We ran transition-state theory on RPBE//r2SCAN+rVV10 on the etch step (*O)3Si(OH) + HF(g) + H2O(g) → (*O)3SiF + H2O(g) + H2O(g) (HF replacing OH, with H2O as the proton's relay) on amorphous SiO2 surface with an OH density of 4.1 nm⁻² (at one SiO₄ unit with initial-state Si–O distances of 1.60, 1.63, 1.64 and 1.64 Å, lateral cell area 1.45 nm²) (remark: r2SCAN+rVV10 missed its lab check on barriers; one patch of a glass that a learned potential made; one site of one small amorphous model; the products lie above the transition state; the surface is metastable, as it has a lower form) and found that its log10 k_ads→TS (s⁻¹) at 25 °C, adsorbed state as reactant is -5.1, its log10 k_ads→TS (s⁻¹) at 250 °C, adsorbed state as reactant is 2.3 and its log10 k_ads→TS (s⁻¹) at 600 °C, adsorbed state as reactant is 6.2.
When the reaction AsH2C(CH3)3(g) → AsHC(CH3)3* + H* (dissociative adsorption) at the two atoms of the upper terrace's last dimer (bare Si and bare Si) on clean Si(001)-2×1 with rebonded SB steps (4.73 nm² cell) is calculated with transition-state theory on r2SCAN+rVV10 (remark: this method missed its lab check on barriers; a bare dimer is flat rather than buckled in some state; other bonds change too; the steps were kept buckled, though a level form with spins is lower in some methods), the log10 k_ads→TS (k in s⁻¹) at 400 °C is 6.7, the log10 k_ads→TS (k in s⁻¹) at 600 °C is 8.1, the log10 k_ads→TS (k in s⁻¹) at 800 °C is 8.9 and the log10 k_ads→TS (k in s⁻¹) at 1000 °C is 9.5.
We ran transition-state theory on rev-vdW-DF2//r2SCAN+rVV10 on the reaction GaCH3(g) + H* → GaH(CH3)* (insertion in a surface bond) at a surface Ge atom next to Si on H-covered Si(001)-2×1 (2.36 nm² cell) (remark: not checked against measurements) and found that its log10 surface reaction rate constant (s⁻¹, from the adsorbed state, 800 °C) is 8.8 and its log10 surface reaction rate constant (s⁻¹, from the adsorbed state, 1000 °C) is 9.3.
We ran transition-state theory on ωB97M-V//r2SCAN+rVV10 on the reaction CH3* → CH2* + H* (decomposition of an adsorbed fragment; the group's H moves to a surface N atom that is three or more bonds from its site, and its C atom bonds to a surface Ga atom that is two bonds from its site) at two bonded surface atoms (Ga-CH3 and N-H) on otherwise adsorbate-free GaN(10-10) surface (1.32 nm² surface cell) (remark: r2SCAN+rVV10 missed its lab check on barriers) and found that its base-10 logarithm of the barrier-crossing rate constant in s⁻¹ at 700 °C is -0.1, its base-10 logarithm of the barrier-crossing rate constant in s⁻¹ at 900 °C is 2.1 and its base-10 logarithm of the barrier-crossing rate constant in s⁻¹ at 1100 °C is 3.6.
When the etch step (*N)3SiF + HF(g) + H2O(g) → (*N)2SiF2 + *NH + H2O(g) (HF breaking the Si-N back bond, with H2O as the proton's relay) on Si3N4 (amorphous, surface NH2: 4.3 nm⁻², surface NH: 4.3 nm⁻²) (central Si with r(Si–F) = 1.61 Å and r(Si–N) = 1.74, 1.74, 1.75 Å before reaction, scissile bond 1.74 Å, A_cell = 1.16 nm²) is calculated with transition-state theory on HSE06-D3(BJ)//r2SCAN+rVV10 with a ωB97M-V cluster correction (remark: r2SCAN+rVV10 missed its lab check on barriers; a lower path may exist; its edge-sharing tetrahedra may be unusually reactive; one patch of a glass that a learned potential made; one site of one small amorphous model; the surface is metastable, as it has a lower form), the log10 of the elementary-step rate constant in s⁻¹ from the adsorbed state at T = 25 °C is -20.7, the log10 of the elementary-step rate constant in s⁻¹ from the adsorbed state at T = 250 °C is -6.3 and the log10 of the elementary-step rate constant in s⁻¹ from the adsorbed state at T = 600 °C is 1.3.
When the reaction Sn (second layer) + Si (top layer) → Sn (top layer) + Si (second layer) (direct exchange between the top two layers; the two bonded atoms swap places directly, with no adatom or vacancy to help) on clean Si(001)-(2×1) surface (2.36 nm² surface cell) is calculated with transition-state theory on rev-vdW-DF2//r2SCAN+rVV10 (remark: not checked against measurements; a bare dimer is flat rather than buckled in some state; its electronic state is in doubt), the base-10 logarithm of the barrier-crossing rate constant in s⁻¹ at 400 °C is 7.1, the base-10 logarithm of the barrier-crossing rate constant in s⁻¹ at 600 °C is 8.6, the base-10 logarithm of the barrier-crossing rate constant in s⁻¹ at 800 °C is 9.5 and the base-10 logarithm of the barrier-crossing rate constant in s⁻¹ at 1000 °C is 10.1.
When the reaction O-H* + ZnEt2 → O-ZnEt* + C2H6 (first ligand exchange) on hydroxylated (0001) surface of wurtzite-type ZnO, bearing 5.6 bridging OH groups per square nanometre (1.08 nm² surface cell) is calculated with transition-state theory on r2SCAN+rVV10 (remark: this method missed its lab check on barriers; a barrierless path may exist; a higher saddle may lie on the way; the polar slab has an unscreened field), the log10 k (s⁻¹) for barrier crossing starting from an intermediate, 100 °C is -2.0, the log10 k (s⁻¹) for barrier crossing starting from an intermediate, 200 °C is 1.0, the log10 k (s⁻¹) for barrier crossing starting from an intermediate, 300 °C is 3.0 and the log10 k (s⁻¹) for barrier crossing starting from an intermediate, 400 °C is 4.4.
We ran transition-state theory on rev-vdW-DF2//r2SCAN+rVV10 on the reaction SiH2* → SiH* + H* (decomposition of an adsorbed fragment; the group's H moves to a surface Si atom that is bonded to its site) bridging neighbouring atoms of two dimers in one row (Si and Si) on otherwise clean Si(001)-2×1 with one P atom substituted at the nearest equivalent top-layer site that is not bonded to the site (2.36 nm² surface cell) (remark: r2SCAN+rVV10 missed its lab check on barriers) and found that its base-10 logarithm of the barrier-crossing rate constant in s⁻¹ at 400 °C is 7.2, its base-10 logarithm of the barrier-crossing rate constant in s⁻¹ at 600 °C is 8.6, its base-10 logarithm of the barrier-crossing rate constant in s⁻¹ at 800 °C is 9.5 and its base-10 logarithm of the barrier-crossing rate constant in s⁻¹ at 1000 °C is 10.1.
We ran transition-state theory on rev-vdW-DF2//r2SCAN+rVV10 on the etch step HF(g) → F (on 1 Hf) + H (on 1 O) (HF splitting its H-F bond, starting over Hf and O) on amorphous HfO2 surface with an OH density of 6.7 nm⁻² (1.19 nm² surface cell) (remark: not checked against measurements; one patch of a glass that a learned potential made) and found that its log10 k_ads→TS (s⁻¹) at 25 °C, adsorbed state as reactant is 8.5, its log10 k_ads→TS (s⁻¹) at 250 °C, adsorbed state as reactant is 10.1 and its log10 k_ads→TS (s⁻¹) at 600 °C, adsorbed state as reactant is 11.0.
When the reaction Sb (second layer) + Si (top layer) → Sb (top layer) + Si (second layer) (direct exchange between the top two layers; the two bonded atoms swap places directly, with no adatom or vacancy to help) on clean Si(001)-2×1 at an in-plane strain of +1.5% (2.44 nm² surface cell) is calculated with transition-state theory on rev-vdW-DF2//r2SCAN+rVV10 (remark: not checked against measurements; a bare dimer is flat rather than buckled in some state; its electronic state is in doubt; on this stretched face a flat dimer may be lower), the base-10 logarithm of the barrier-crossing rate constant in s⁻¹ at 400 °C is 6.8, the base-10 logarithm of the barrier-crossing rate constant in s⁻¹ at 600 °C is 8.3, the base-10 logarithm of the barrier-crossing rate constant in s⁻¹ at 800 °C is 9.2 and the base-10 logarithm of the barrier-crossing rate constant in s⁻¹ at 1000 °C is 9.9.
We ran transition-state theory on r2SCAN+rVV10 on the reaction O-H* + O-WCl4* → (O)2WCl3* + HCl (later ligand exchange; following O-H* + WCl5 → O-WCl4* + HCl; the grafted W is bonded to one O of the surface) on hydroxylated α-Al2O3(0001), with 15.3 bridging OH per nm² (1.37 nm² cell) (remark: this method missed its lab check on barriers) and found that its base-10 logarithm of the barrier-crossing rate constant in s⁻¹ at 100 °C is 6.3, its base-10 logarithm of the barrier-crossing rate constant in s⁻¹ at 200 °C is 7.6, its base-10 logarithm of the barrier-crossing rate constant in s⁻¹ at 300 °C is 8.5 and its base-10 logarithm of the barrier-crossing rate constant in s⁻¹ at 400 °C is 9.1.